Computed values

According to DFT-r2SCAN, Cd1 Li3 Si1 (Cmcm, #63) has a colour CIELAB (L*) of 67, a colour CIELAB (a*) of 0.00, a colour CIELAB (b*) of -11 and a colour CIELAB (C*) of 11.